compound	symmetry	system	functional	remark	result	lab value
hcp cadmium metal	-	-	r2SCAN	-	density of states N(E) averaged over approximately EF ± 0.4 eV 0.224 states/eV per atom	-
orthorhombic Al2CuCo	#31	(100)-oriented surface, t_film = 6.2 Å	PET-OMat-S (machine-learned potential)	-	surface energy σ 1.4 J/m²	-
monoclinic WMoS4	#12	nanosheet, thickness of 2 layers	vdW-DF-C09	-	CBM depth below vacuum 4.2 eV	-
trigonal SrSi2 (strontium disilicide)	#164	-	PBEsol	-	lattice parameter along the a axis 3.966 Å; cell parameter along the c axis 5.036 Å; crystallographic density Dx 3.482 g/cm3; mean NN distance 2.653 Å; min. internuclear distance 2.413 Å	SrSi2 (cubic, P4332): density 3.35 g/cm³
rhombohedral NiRu	#166	(10-10)-oriented surface, t_film = 6.1 Å	PW91	-	calculated Eg 0.0 eV	-
cubic HgBa	#221	neutral interstitial Hg (Hg(i)), 32-atom supercell	PBEsol	-	density of states N(E) averaged over approximately EF ± 0.4 eV 0.712 states/eV per atom	-
Nb6InSn	Pm-3	-	PBEsol	doubtful	density of states N(E) averaged over approximately EF ± 0.4 eV 1.196 states/eV per atom	-
TaNbWS6	Cm	sheet, 1 layer	PBE+D3(BJ)	-	mean NN distance 2.440 Å; separation of the outermost nuclei along the surface normal 3.176 Å; lattice parameter along the a axis 3.261 Å; unit-cell edge length b 16.98 Å	-